Calculated properties

CsPdTe [C2/m], (100) surface / the study of adsorption in BEEF-vdW (on RPBE's structures) / BEEF-vdW error estimate for E_ads(H) 0.10 eV / BEEF-vdW error estimate for E_ads(S) 0.09 eV / BEEF-vdW ensemble uncertainty in the adsorption energy difference between H and S 0.12 eV
Ge₃VS₈F₄₈ [P-1] / r2SCAN+rVV10 / K0 17 GPa
intermetallic Li₃MgPt₂ [Fmmm] / r2SCAN+rVV10 / average volume per atom 14 A^3/atom
Pb₂Mg(BO₃)₂ [C2/m], neutral O vacancy defect (v_O) / r2SCAN meta-GGA / ΔM_tot per vacancy 0.00 μB
1T-Ta₂CS₂ [P-3m1] / vdW-DF3-opt2 / average volume per atom 16 A^3/atom
Tb2PdO4 [Cmce] / r2SCAN meta-GGA / D_calc 8.71 g/cm³ / energy above the lowest-energy combination of other phases 11 meV per atom
ruthenium silicide Ru₃Si [P4/mmm], (102) surface / r2SCAN meta-GGA / r2SCAN molecular adsorption energy of H₂O -0.49 eV
barium magnesium germanide BaMg₄Ge₂ [P4₂/mnm] / r2SCAN meta-GGA / average volume per atom 24 A^3/atom
orthorhombic inverse perovskite Ca₃GeO [Pnma] / r2SCAN+rVV10 / magnetic moment 0.0 Bohr magnetons per atom
chalcopyrite-type ZnSiP₂ / r2SCAN+rVV10 / magnetic moment 0.0 Bohr magnetons per atom
Ti10Si3As3 [P-62m] / r2SCAN meta-GGA / calculated band gap Eg 0.0 eV
(10-1)-oriented PbMg₁₅Te₈S₈ surface [C2] / r2SCAN meta-GGA / surface energy 0.6 J/m²